{"compound": "(111) superlattice composed of the perovskites SrTiO3 and SrZrO3", "system": "2 and 2 cation planes in turn, stress-free", "method": "r²SCAN+rVV10", "remark": "not checked against measurements", "ΔE_f w.r.t. 0.5 SrTiO3 + 0.5 SrZrO3 (both perovskite) [meV per formula unit]": 93.2}